Task: estimate the MACE-MPA-0 (machine-learned potential) result for SrCaNb2O6 (P4/mmm).
Answer: G_Hill 68.23 GPa, VRH Young's modulus 181.9 GPa, elastic tensor component C11 353.9 GPa, elastic tensor component C12 97.76 GPa, elastic tensor component C13 93.85 GPa and elastic tensor component C33 354.7 GPa